Simulation summary

Cu₂InAlTe₄ (space group I4̄, no. 82); r2SCAN+rVV10 and r2SCAN (remark: signs depend on the cell's orientation); e14: 0.01 C/m²; e15: 0.01 C/m²; e31: -0.01 C/m²; e36: 0.05 C/m²
6H-Ba₃ZnSb₂O₉; r2SCAN; average linear TEC at T = 1000 K: 14.4 ×10⁻⁶ K⁻¹
Zr6N5 (space group C2/m); r2SCAN; maximum phonon energy: 67 meV
Cu₃VTe₂S₂ (space group Cmm2, no. 35); r2SCAN; rms vibrational amplitude of Te in the a direction at 298 K: 0.089 Å; rms displacement u_rms of Te along [010] at T = 298 K: 0.106 Å; Te c-axis RMS displacement at 298 K: 0.102 Å; rms vibrational amplitude of S in the a direction at 298 K: 0.100 Å; rms displacement u_rms of S along [010] at T = 298 K: 0.095 Å; S c-axis RMS displacement at 298 K: 0.101 Å
rhombohedral BTO (space group R3m, no. 160); r2SCAN; high-frequency edge of the phonon DOS: 781 cm-1; frequency of the highest longitudinal optical (LO) mode at the Γ point: 708 cm-1; centroid of the phonon DOS: 321 cm-1; Debye temperature Θ_D based on the mean phonon frequency ⟨ω⟩: 615 K; largest gap in the phonon spectrum: 122 cm-1; zero-point energy (ZPE): 59.6 meV per atom
Ba₃Se₂S (space group P3̄m1, no. 164), hole transport; HSE06 + spin-orbit coupling; (PF/τ)_max (300 K): 13 ×10¹⁰ W/(m K² s); (PF/τ)_max (600 K): 32 ×10¹⁰ W/(m K² s); (PF/τ)_max (900 K): 46 ×10¹⁰ W/(m K² s)
MgAg₂Zn (space group Fm3̄m, no. 225); r2SCAN; vibrational Helmholtz free energy at 50 K: 23 meV per atom; vibrational Helmholtz free energy at 100 K: 17 meV per atom; vibrational Helmholtz free energy at 200 K: -8 meV per atom; vibrational Helmholtz free energy at 298 K: -45 meV per atom; vibrational Helmholtz free energy at 600 K: -202 meV per atom; vibrational Helmholtz free energy at 1000 K: -470 meV per atom
SrCa4Te5 (space group I4/mmm); r2SCAN+rVV10; vibrational Helmholtz free energy at 50 K: 21 meV per atom; vibrational Helmholtz free energy at 100 K: 15 meV per atom; vibrational Helmholtz free energy at 200 K: -11 meV per atom; vibrational Helmholtz free energy at 298 K: -48 meV per atom; vibrational Helmholtz free energy at 600 K: -207 meV per atom; vibrational Helmholtz free energy at 1000 K: -477 meV per atom
YSc₂N₃ (space group Immm, no. 71), at 600 K; r2SCAN; lattice thermal conductivity: 5.3 W/mK; isotopically pure lattice thermal conductivity: 5.3 W/mK; κ_L at 100 nm grain size: 4.1 W/mK; lattice thermal diffusivity: 1.7 mm²/s; C_V: 3.11 MJ/(m³ K); anharmonic phonon linewidth as a percentage of phonon frequency (weighted by heat capacity): 5.5
LaPS4 (space group I41/acd); r2SCAN+rVV10; vibrational Helmholtz free energy at 50 K: 46 meV per atom; vibrational Helmholtz free energy at 100 K: 43 meV per atom; vibrational Helmholtz free energy at 200 K: 27 meV per atom; vibrational Helmholtz free energy at 298 K: 2 meV per atom; vibrational Helmholtz free energy at 600 K: -114 meV per atom; vibrational Helmholtz free energy at 1000 K: -325 meV per atom
AgGeTaO₅ (space group C2/c, no. 15); r2SCAN; optical dielectric constant: 4.30; refractive index: 2.07; linear birefringence: 0.088; normal-incidence reflectance below the band gap: 0.122; clamped-ion polarisability: 13.1 Å³ per formula unit; maximum polar LO phonon wavenumber: 876 cm-1
SrSnSe₂ (space group Cm, no. 8); r2SCAN+rVV10 (remark: has imaginary modes; without LO-TO splitting); top zone-centre optical mode: 162 cm-1